We ran r²SCAN on La2MgZnSe5 [Cmc21] and found that its me* along a is 0.56 m₀, its electron effective mass along c is 0.84 m₀ and its electron effective mass along b is 1.9 m₀.
When trigonal KBiMnCl₆ [No. 163] is calculated with r2SCAN+U+rVV10, the electron effective mass in the ab plane is 1.2 m₀ and the electron effective mass along c is 5.4 m₀.
When trigonal NaCaTmBr₆ [No. 163] is calculated with r2SCAN+rVV10, the electron effective mass in the ab plane is 1.0 m₀ and the electron effective mass along c is 4.9 m₀.
We ran r2SCAN+U on orthorhombic Co₃OF₅ [No. 31] and found that its electron effective mass along b is 11 m₀ and its electron effective mass along c is 11 m₀.
When orthorhombic FrNa₂BS₃ [No. 59] is calculated with r2SCAN+rVV10, the me* along a is 0.82 m₀, the electron effective mass along c is 3.6 m₀ and the electron effective mass along b is 4.2 m₀.
We ran r²SCAN on monoclinic SmTiO₃Cl [No. 12] and found that its electron effective mass along b is 2.5 m₀ and its me* along a is 21 m₀.
We ran r2SCAN+rVV10 on CsNpCl6 [R-3m] and found that its electron effective mass in the ab plane is 3.8 m₀.
We ran r²SCAN on rhombohedral Mg₂IrH₇ [No. 166] and found that its electron effective mass in the ab plane is 0.49 m₀ and its electron effective mass along c is 1.2 m₀.